Simulation summary

We ran r2SCAN+rVV10 on C<sub>26</sub>H<sub>24</sub>CoN<sub>2</sub>O<sub>12</sub> [P-1, triclinic] and found that its mean Bader basin volume (N) is 13.2 Å³, its mean Bader basin volume (H) is 4.2 Å³, its mean Bader basin volume (Co) is 9.1 Å³, its mean Bader basin volume (C) is 9.6 Å³ and its mean Bader basin volume (O) is 16.8 Å³.
We ran r2SCAN meta-GGA on LiRhPdIn [F-43m, cubic] and found that its permittivity at 633 nm (ε1) is -6.1 and its permittivity at 633 nm (ε2) is 20.